amorphous Si0.52Al0.2Na0.16B0.12O1.6 by r2SCAN+rVV10 (remark: a learned potential made the glass) => density 2.26 g/cm³
amorphous C-B-H (8 at.% B and 6 at.% H, balance C, ρ = 3.199 g/cm³) by r2SCAN+rVV10 (remark: a learned potential made the glass; the glass is under strong stress) => electronic dielectric constant 7.96, static dielectric constant 9.01